DFT results

Compound & Case & Theory & Remark & Result \\
\hline
a-HfO$_2$ with a surface OH coverage of 6.7 per nm² & reaction O-H* + Hf(NO3)4 → O-Hf(NO3)3* + HNO3 at a full inhibitor layer of butanethiol (bound by BuSH + OH* → C4H9S* + H2O; 3.3 per nm²), less one molecule per cell,, 1.19 nm² periodic slab, gas held at 10 Pa & transition-state theory on ωB97M-V//r2SCAN+rVV10 & not checked against measurements; a higher saddle may lie on the way; an unconfirmed saddle; one patch of a glass that a learned potential made; with estimated vibrations & Arrhenius activation energy at 250 °C, relative to the adsorbed state 0.46 eV; log10 k$_{fwd}$ (k$_{fwd}$ in s⁻¹, adsorbed reactant) at 250 °C 8.7; log10 of the reaction probability at 250 °C 0.0 \\
amorphous SiO2 with 4.1 OH per nm² & reaction O-H* + MoCl5 → O-MoCl4* + HCl at a full inhibitor layer of benzoic acid (bound by PhCOOH + OH* → C7H5O2* + H2O; 3.4 per nm²), less one molecule per cell,, 1.45 nm² cell, gas at 10 Pa & transition-state theory on HSE06-D3(BJ)//r2SCAN+rVV10 & not checked against measurements; one patch of a glass that a learned potential made; the slab has a lower form; with estimated vibrations & Arrhenius activation energy at 400 °C, relative to the adsorbed state 1.79 eV; log10 k$_{fwd}$ (k$_{fwd}$ in s⁻¹, adsorbed reactant) at 400 °C -0.2; log k$_b$ (base 10, backward reaction, s⁻¹) at 400 °C 7.6; log10 of the reaction probability at 400 °C -8.2 \\
clean copper (111) surface & reaction [C6H6N]* + CoCp(CO)2 → C5H5* + [C6H6N]Co(CO)2 (CoCp(CO)2 = dicarbonyl(cyclopentadienyl)cobalt) at a full inhibitor layer of aniline (bound by aniline → C6H6N* + ½ H2; 5.4 per nm²), less one molecule per cell,, 1.48 nm² periodic slab, gas held at 10 Pa & transition-state theory on optB88-vdW//r2SCAN+rVV10 & not checked against measurements; a higher saddle may lie on the way; a lower path may exist; an inhibitor lifts off the surface, over an unknown barrier; from a constrained structure, not a true saddle; with estimated vibrations & Arrhenius activation energy at 250 °C, relative to the adsorbed state 2.69 eV; log10 k$_{fwd}$ (k$_{fwd}$ in s⁻¹, adsorbed reactant) at 250 °C -13.3; log10 of the reaction probability at 250 °C -25.9 \\
clean tungsten (110) surface & reaction Hf(NMe2)4 → C8H23HfN4* + H* (by C-H scission; Hf(NMe2)4 = tetrakis(dimethylamido)hafnium) at a full inhibitor layer of (dimethylamino)dimethyl(octyl)silane (bound by SiMe2(nOct)(NMe2) → SiC11H26N* + CH3*; 1.3 per nm²), less one molecule per cell,, 1.48 nm² periodic slab, gas held at 10 Pa & transition-state theory on optB88-vdW//r2SCAN+rVV10 & not checked against measurements; with estimated vibrations & Arrhenius activation energy at 250 °C, relative to the adsorbed state 0.43 eV; log10 k$_{fwd}$ (k$_{fwd}$ in s⁻¹, adsorbed reactant) at 250 °C 4.3; log k$_b$ (base 10, backward reaction, s⁻¹) at 250 °C -4.2; log10 of the reaction probability at 250 °C -3.1 \\